We ran BEEF-vdW on ZrTiCo2Ni2Zn2 (P-4m2, no. 115) and found that its calculated bandgap energy is 0.0 eV.
We ran DFT-r2SCAN on V2Pt (I4/mmm, no. 139) and found that its volume is 14 Å³ per atom.
When CsVN2 (Fd-3m, no. 227) is calculated with MACE-MPA-0 (machine-learned potential), the volume is 19 Å³ per atom.
We ran DFT-PBEsol on Zn-site Au (Au_Zn) (4-fold site) in Zn2VO4 (Imma, no. 74) (substituted fraction x = 1/8) (remark: doubtful: the cell isn't fully relaxed) and found that its energy of substitution is 3.2 eV.
We ran HISS on Ca5As4P4 (010) (C2/m, no. 12) (thickness t = 12.1 Å) and found that its E_vac − E_VBM is 4.3 eV.
We ran DFT-r2SCAN on a neutral W antisite on the Mo site (WMo) (next to 4 S and 2 Te) in W2Mo2S5Te3 (Pm, no. 6) (pure-element reservoirs, 24-atom supercell) (remark: doubtful: it includes the strain energy of another functional's geometry) and found that its defect formation energy is 0.4 eV.
When Ir4CuPd3 (C222, no. 21) is calculated with DFT-HSE06, the volume is 14 Å³ per atom.
We ran DFT-PBEsol on Cs2SCl4Br2 (101) (I4/mmm, no. 139) (thickness t = 11.9 Å) and found that its E_vac − E_CBM is 4.0 eV.
When a neutral Al antisite on the Au site (AlAu) (site 3 of 5) in Au14AgAl (P4/mmm, no. 123) (calculated in a cell of 32 atoms) is calculated with DFT-r2SCAN, the average outward movement of the atoms coordinating the defect site is -0.046 Å and the displacement d_max of the most displaced host atom is 0.107 Å.
When As-site Ge (GeAs) (site 2 of 3) in In5PAs3Sb (C2, no. 5) (substituted fraction x = 1/9) is calculated with DFT-r2SCAN, the a-axis lattice constant is 6.146 Å, the unit-cell edge length b is 30.95 Å, the unit-cell edge length c is 4.337 Å, the average nearest-neighbor distance at the 4-coordinate dopant site is 2.603 Å and the ΔV_atom/V_atom is 0.099 %.
We ran DFT-PBEsol on the (110) surface of Ba3CaMg2 (P4/mmm) (9.0 Å film) and found that its surface energy is 0.5 J/m2.
When the (100) surface of Fe3Al (I4/mmm) (4.0 Å film) is calculated with DFT-HSE06, the calculated bandgap energy is 0.0 eV. Measurements on bulk Fe3Al (Fm-3m) find a band gap of 0 eV (metallic, no gap).